First-principles data

| compound | case | functional | remark | result |
|---|---|---|---|---|
| Si0.5Ge0.5(100)-(2×1), with one H on each dimer atom | etch step (*Ge)2SiH2 → the surface without it + SiH2(g) (SiH2 leaving; once the site has reacted with 1 H2), at the Si that starts bonded to H at 1.49, H at 1.49, Ge at 2.38 and Ge at 2.38 Å, whose 2.38 Å bond breaks, 1.22 nm² cell | r²SCAN+rVV10 | one random arrangement of the alloy | zero-point correction to the reaction energy (to the separated products) -0.19 eV |
| amorphous 1:3:6 indium-gallium-zinc oxide | O atom (bonded to 1 Ga and 3 Zn; 3.99 Å from the defect) at interstitial H (charge -1; as a hydroxyl; nearest metals Ga at 2.3 Å, Zn at 2.4 Å, Zn at 2.5 Å, Zn at 2.6 Å and Zn at 2.6 Å) | r2SCAN | not checked against measurements; a learned potential made the glass; metals trap two of the electrons, and in HSE06 such forms are almost never as stable as charge +1; includes a lasting rearrangement of the glass; without the cell's charged background, about 0.2 eV higher per unit of positive charge; with the core hole its sign may differ | initial-state O 1s core-level binding energy shift relative to the O average in the defect-free film -0.31 eV; initial-state chemical shift of the O 1s XPS binding energy from the same atom's defect-free value 0.17 eV |
| 4H-SiC(11-20)/SiO2 interface structure | added C atom (bonded to 1 C at 1.37 Å and 2 Si at 1.78 to 1.79 Å; 6.4 Å into the 4H-SiC from the interface) at interstitial C (charge 0; spin moment 2 μB; 6.4 Å into the 4H-SiC from the interface) in a stack | HSE06 | one small model of the interface | q_IAO(C) in the ground state -0.64 e |
| gaseous formic acid (HCOOH) | C atom (bonded to H and 2 O), isolated molecule | r²SCAN+rVV10 | - | r(C-H) 1.10 Å; min. C-O bond distance 1.20 Å; largest bond length d(C–O) 1.34 Å |
| aminated monoclinic HfO2(001), with 3.8 bridging NH2 and 3.8 bridging OH per nm² | reaction N-H* + HfCl4 → N-HfCl3* + HCl (first ligand exchange), 1.06 nm² cell | transition-state theory on rev-vdW-DF2//r²SCAN+rVV10 | r2SCAN+rVV10 missed its lab check on barriers; other bonds change too; the products lie above the transition state | log10 of the rate constant in s⁻¹ from the adsorbed state at 100 °C -9.7; log10 of the rate constant in s⁻¹ from the adsorbed state at 200 °C -4.9; log10 of the rate constant in s⁻¹ from the adsorbed state at 300 °C -1.8; log10 of the rate constant in s⁻¹ from the adsorbed state at 400 °C 0.4 |
| (101) surface of α-cristobalite SiO2 with a single-silanol density of 4.9 nm⁻² | C atom (bonded to H and 2 C; one of 4 alike) of intact adsorbed ScCp3, coverage 0.61 per nm² | HSE06 ΔSCF on r²SCAN+rVV10 geometries | not checked against measurements; partly dissociated, with a bond stretched by over 18% | core-level C 1s binding-energy shift (relative to C bonded to H, 2 C and Sc in gaseous ScCp3) -1.19 eV |
| gas-phase reaction HfEtCl3 → HfHCl3 + C2H4 | - | ωB97M(2)//PBE0-D3(BJ) | not checked against measurements; the saddle lies below the separated products | one-step enthalpy of the transition state relative to the reactants at 298 K 130.0 kJ/mol |
| a (100) superlattice of anatase TiO2 and HfO2 | 1 and 1 cation planes in turn, stress-free, space group P21/m, the ideal anatase cell's axes | r²SCAN+rVV10 | not checked against measurements | a-axis length 3.911 Å; unit-cell edge length b 3.868 Å; c 10.004 Å; volume per formula unit 37.81 Å3; largest deviation of α, β or γ from 90° 2.1 deg |